Simulation summary

ωB97M-V//ωB97X-D3(BJ) predicts that the gas-phase dissociative ionization e⁻ + Ni(MeCp)F → Ni(MeCp)⁺ + F + 2 e⁻ (remark: not checked against measurements; a ground state's spin is unsure) has a thermochemical reaction threshold ΔE(0 K) of 11.89 eV.